- InGaZnO4 in a low-density amorphous state at 5.24 g/cm³, O atom (bonded to 2 In and 2 Zn at 1.98 to 2.19 Å), pristine, quenched model 5: DFT-r2SCAN (remark: such values missed their lab check; a learned potential made the glass) C_Q (e²qQ/h) of ¹⁷O 2.38 MHz, electric field gradient asymmetry parameter 0.17